Computed values

Crystal & Symmetry & Case & Method & Remark & Result \\
\hline
the aqueous cleavage of the Si-O bond of Si(CH(CH3)2)(OH)2-OSiH3 (a cluster model of a low-k film or a silane's monolayer) by acid hydrolysis with H3O⁺ & - & 3 further explicit waters, etchant at 1 mol/L, associative path & ωB97M-V/SMD//B3LYP-D4 & this method missed its lab check; the change with temperature is unreliable; probably too high, as the hydronium must stay beside the bond & effective activation Gibbs energy at 80 °C (maximum rise above the lowest preceding minimum, reactants included) 106.1 kJ/mol; base-10 logarithm of the per-bond Eyring rate in s⁻¹ at 80 °C and an etchant concentration of 1 mol L⁻¹ -2.8; effective activation Gibbs energy at 160 °C (maximum rise above the lowest preceding minimum, reactants included) 123.2 kJ/mol; base-10 logarithm of the per-bond Eyring rate in s⁻¹ at 160 °C and an etchant concentration of 1 mol L⁻¹ -1.9 \\
TiO2:Y (rutile, 2 Y_Ti + 1 V_O in 8 f.u.) & - & most stable configuration found, pseudomorphic (110) film on IrO2, Cm symmetry, parent rutile axes a ≤ b, monodomain, 0 K, fixed strain & r2SCAN+rVV10 with PBEsol's Born charges and ε∞ & this method missed its lab check; the rutile cell is partly reconstructed; functionals disagree on how polar it is; for one orientation of the dopants; the cell is polar, so this may be a frozen ferroelectric's response; r2SCAN+rVV10 missed a lab check of how strain shifts anatase's soft mode; undoped rutile TiO2 comes out much too soft & polarisation response to a 1 MV/cm field normal to the film, in the more polarisable sense 1.32 μC cm⁻²; electrostatic energy density stored at 1 MV/cm in the dielectrically softer direction along the film normal 0.65 J/cm³ \\
isolated system of one neutral manganese atom and one neutral gold atom & - & lowest-energy state found, zero impact parameter, as a function of c.m. collision energy & scalar-relativistic PBE0 & not checked against measurements & distance of closest approach at 1 eV 1.896 Å; distance of closest approach at 3 eV 1.800 Å; distance of closest approach at 10 eV 1.615 Å; distance of closest approach at 30 eV 1.381 Å; distance of closest approach at 100 eV 1.099 Å; distance of closest approach at 300 eV 0.868 Å \\
gas-phase reaction Te(tBu)2 + HF → Te(tBu)F + isobutane & - & - & r2SCAN-D4//PBE0-D3(BJ) & not checked against measurements & ΔH_298K for the reaction -9.3 kJ/mol \\
Si27C18O45H54 model of organosilicate glass (SiCOH) with a methyl-to-silicon ratio of 2:3 & - & one Cl2 molecule, most stable site in a single supercell, center 2.29 Å from the nearest unperturbed host atom, shortest guest–host distance d(Cl–O) = 2.71 Å, static & r2SCAN+rVV10 & the glass is a bond-switching model; for the intact gas, which may also react with the glass & net AIM charge on the molecule -0.03 e; intramolecular bond length 1.998 Å; maximum atomic displacement of the glass 0.78 Å; glass deformation energy E_def 0.07 eV \\
hafnium(III) nitride & #225 & under uniaxial tension along [100], all other stress components relaxed & DFT (PBEsol) & past the first instability in r2SCAN & true tensile stress σ at ε = 8.8% 31.0 GPa; true tensile stress σ at ε = 10% 31.6 GPa; true tensile stress σ at ε = 11.2% 31.6 GPa; true tensile stress σ at ε = 12.5% 31.5 GPa; true tensile stress σ at ε = 15% 30.6 GPa \\
reaction of adsorbed Zn(C2H5) with adsorbed H to form adsorbed Zn and adsorbed C2H6 on Rh(111) & - & - & optB88-vdW//rev-vdW-DF2 & the same calculation in rev-vdW-DF2 missed its lab check; a lower path, on which other bonds change too, may exist & barrier height from the separately adsorbed reactants 1.19 eV \\
monoclinic (P21/c) ZrO2 with Ge on 18.8% of the cation sites & - & stress-free, one quasi-random Zr26Ge6O64 cell & hybrid DFT (HSE06) & not checked against measurements; the monoclinic phase is strongly distorted & ε∞ (mean) 4.41 \\